PBEsol+U predicts that CoB2O4 in C2/c (spins up-down-up-down) has a total magnetic moment per atom of 0.00 μ_B/atom. r2SCAN predicts that Na2BiFeO4 in #10 (same cell size and shape as Na2TlFeO4) has a total magnetic moment per atom of 0.00 μ_B/atom. PBEsol+SOC predicts that CoPd2 in #71 has a total magnetic moment per atom of 0.88 μ_B/atom. r2SCAN predicts that IrCo4Ag3 in #156 has a total magnetic moment per atom of 0.99 μ_B/atom. HSE06 gives NaLi2MoF6 in #148 a total magnetic moment per atom of 0.30 μ_B/atom. HSE06 predicts that Fe7Pb7F34 in C2/m (remark: not the ground state) has a total magnetic moment per atom of 0.71 μ_B/atom. PBEsol gives WIrCoCu in #216 (at p = 6 GPa) a total magnetic moment per atom of 0.26 μ_B/atom. MS1 gives Ce2GeCl2 in #164 (at p = 4 GPa) a total magnetic moment per atom of 0.40 μ_B/atom.